| crystal | system | theory | remark | ⟨q_Bader⟩ of cations in cation layer 7 (numbered from the higher-E_vac side) [e] | ⟨q_Bader⟩ of cations in cation layer 8 (numbered from the higher-E_vac side) [e] |
|---|---|---|---|---|---|
| t-ZrO2 (100) slab in vacuum (P42/nmc, 8 cation layers) | Miller indices refer to a 3.6 × 3.6 × 5.2 Å cell, 2×1 supercell, clean surfaces | r2SCAN+rVV10 | not checked against measurements; it may have no barrier to the lower form; only metastable | 2.66 | 2.61 |